DFT results

the aqueous oxidation of the Si-H bond of SiH(CH3)2-H (a cluster model of hydrogen-rich SiC or SiCO) by HO2⁻, 3 further explicit waters, etchant at 1 mol/L, one-step oxidation | r2SCAN-D4/SMD//B3LYP-D4 (remark: this method missed its lab check) | complexation free energy at 25 °C (reactant complex minus separated reactants): 18.0 kJ/mol | transition-state Gibbs free energy relative to separated reactants, Si-O and H-O formation, Si-H and O-O cleavage and H transfer at 25 °C: 49.3 kJ/mol | G(product complex) − G(separated reactants) at 25 °C: -425.5 kJ/mol